- TiNiSnS3, two-dimensional crystal: optB86b-vdW vacuum work function 4.10 eV